{"compound": "orthorhombic tritantalum pentanitride", "space_group": "Cmcm", "system": "gadolinium on the tantalum site (GdTa), Wyckoff 4c, CN = 6 (N), d_avg = 2.08 Å", "method": "hybrid DFT (HSE06)", "remark": "this charge state isn't settled", "distance from the Gd atom to its nearest neighbour, N (charge +2) [Å]": 2.30, "displacement of the Gd atom from the lattice site (charge +2) [Å]": 0.29, "distance from the Gd atom to its nearest neighbour, N (charge +1) [Å]": 2.30, "displacement of the Gd atom from the lattice site (charge +1) [Å]": 0.27, "distance from the Gd atom to its nearest neighbour, N (charge -2) [Å]": 2.21, "displacement of the Gd atom from the lattice site (charge -2) [Å]": 0.02}